Crystal; Case; Theory; Remark; Result
CoCl2···CH4 precursor complex on the gas-phase oxidative-addition pathway to CoH(CH3)Cl2; 2S + 1 = 4; ωB97X-D3(BJ); -; "entropy relative to the separated reactants at 298 K and 1 bar -84.3 J/(mol K); net charge of the first reactant fragment from Hirshfeld population analysis -0.13 e; fragment spin population of reactant 1 2.96"
intermediate in the formation of W(NH2)4Cl and HCl from W(NH2)3Cl2 and NH3 by vapor-phase protonolysis; doublet, whose only reacting bonds are the old H-N and the new W-N, off the path; ωB97X-D3(BJ); -; "entropy relative to the separated reactants at 298 K and 1 bar -151.6 J/(mol K); net charge of the first reactant fragment from Hirshfeld population analysis -0.19 e; fragment spin population of reactant 1 0.97"
pre-reaction complex of the gas-phase ligand exchange TaF5 + In(CH3)3 → Ta(CH3)F4 + In(CH3)2F; spin multiplicity 1; ωB97X-D3(BJ); -; "entropy relative to the separated reactants at 298 K and 1 bar -162.2 J/(mol K); net charge of the first reactant fragment from Hirshfeld population analysis 0.06 e"
the reactant complex of the gas-phase oxidative addition MoHCp(CO)2 + HI → MoH2CpI(CO)2; singlet; ωB97X-D3(BJ); -; "entropy relative to the separated reactants at 298 K and 1 bar -140.3 J/(mol K); net charge of the first reactant fragment from Hirshfeld population analysis -0.19 e"
the reactant complex of the gas-phase protolysis NiCl2 + H2O2 → Ni(OOH)Cl + HCl; triplet; ωB97X-D3(BJ); -; "entropy relative to the separated reactants at 298 K and 1 bar -130.7 J/(mol K); net charge of the first reactant fragment from Hirshfeld population analysis -0.15 e; fragment spin population of reactant 1 1.94"
reactant complex of the gas-phase protolysis Co(Me-amd)2 + N2H4 → Co(Me-amd)(NH2NH) + HMe-amd; "quartet; HMe-amd: N,N'-dimethylacetamidine, Me-amd: N,N'-dimethylacetamidinate"; ωB97X-D3(BJ); -; "entropy relative to the separated reactants at 298 K and 1 bar -149.6 J/(mol K); net charge of the first reactant fragment from Hirshfeld population analysis -0.18 e; fragment spin population of reactant 1 2.95"
product complex of the gas-phase abstraction Ir(Me-amd)(CO)2 + O → Ir(CH3NC(CH3)NCH2)(CO)2 + OH; "triplet; Me-amd: N,N'-dimethylacetamidinate"; ωB97X-D3(BJ); -; "entropy relative to the separated reactants at 298 K and 1 bar -125.1 J/(mol K); iridium–oxygen interatomic distance for the additional bond joining the reactants 2.10 Å; Mayer bond order of the additional Ir–O bond between the two reactants 0.74; net charge of the first reactant fragment from Hirshfeld population analysis 0.40 e; fragment spin population of reactant 1 1.77"
exit-channel complex of the gas-phase WH(O)F3 + AlH3 → WH2(O)F2 + AlH2F ligand exchange; spin multiplicity 1; ωB97X-D3(BJ) (ωB97X-V for some structures); -; entropy relative to the separated reactants at 298 K and 1 bar -142.7 J/(mol K)
Ta(CH3O)5···F pre-reaction complex for gas-phase abstraction leading to Ta(CH3O)4(HCHO) + HF; multiplicity: doublet; ωB97X-D3(BJ); -; "entropy relative to the separated reactants at 298 K and 1 bar -131.9 J/(mol K); tantalum–fluorine interatomic distance for the additional bond joining the reactants 1.96 Å; Mayer bond order of the additional Ta–F bond between the two reactants 0.83; net charge of the first reactant fragment from Hirshfeld population analysis 0.27 e; fragment spin population of reactant 1 1.00"
reactant complex of the gas-phase protolysis WOCl4 + HN(CH3)2 → WO(N(CH3)2)Cl3 + HCl; spin multiplicity 1; ωB97X-D3(BJ); -; "entropy relative to the separated reactants at 298 K and 1 bar -177.1 J/(mol K); net charge of the first reactant fragment from Hirshfeld population analysis -0.16 e"
CoH(PF3)3···SiH2Cl2 precursor complex on the gas-phase oxidative-addition pathway to CoH2(SiHCl2)(PF3)3; spin multiplicity 1; ωB97X-D3(BJ); -; "entropy relative to the separated reactants at 298 K and 1 bar -179.3 J/(mol K); cobalt–chlorine interatomic distance for the additional bond joining the reactants 2.38 Å; Mayer bond order of the additional Co–Cl bond between the two reactants 0.36; net charge of the first reactant fragment from Hirshfeld population analysis -0.21 e"
the product complex of the gas-phase protolysis RuCp2 + CH3SH → Ru(CH3S)Cp + CpH; singlet; ωB97X-D3(BJ); -; "entropy relative to the separated reactants at 298 K and 1 bar -156.9 J/(mol K); net charge of the first reactant fragment from Hirshfeld population analysis 0.21 e"
pre-reactive complex in the gas-phase insertion reaction of TaCl5 with SiHCl to give Ta(SiHCl2)Cl4; spin multiplicity 1; ωB97X-D3(BJ); -; "entropy relative to the separated reactants at 298 K and 1 bar -161.0 J/(mol K); tantalum–hydrogen interatomic distance for the additional bond joining the reactants 1.92 Å; Mayer bond order of the additional Ta–H bond between the two reactants 0.43; net charge of the first reactant fragment from Hirshfeld population analysis 0.05 e"
exit-channel complex of the gas-phase RuHCl3 + SiH4 → RuH2Cl2 + SiH3Cl ligand exchange; spin multiplicity 1; ωB97X-D3(BJ); a ground state's spin is unsure; entropy relative to the separated reactants at 298 K and 1 bar -149.2 J/(mol K)
the reactant complex of the gas-phase silylation MoBr4 + Si2Cl6 → Mo(SiCl3)Br3 + SiBrCl3; triplet; ωB97X-D3(BJ); -; "entropy relative to the separated reactants at 298 K and 1 bar -149.0 J/(mol K); net charge of the first reactant fragment from Hirshfeld population analysis -0.02 e; fragment spin population of reactant 1 2.00"
pre-reaction complex of the gas-phase ligand exchange TaH2F3 + SiH4 → TaH3F2 + SiH3F; spin multiplicity 1; ωB97X-D3(BJ); -; "entropy relative to the separated reactants at 298 K and 1 bar -133.8 J/(mol K); tantalum–silicon interatomic distance for the additional bond joining the reactants 3.07 Å; Mayer bond order of the additional Ta–Si bond between the two reactants 0.26; hydrogen–silicon interatomic distance for the additional bond joining the reactants 2.24 Å; Mayer bond order of the additional H–Si bond between the two reactants 0.12; net charge of the first reactant fragment from Hirshfeld population analysis -0.09 e"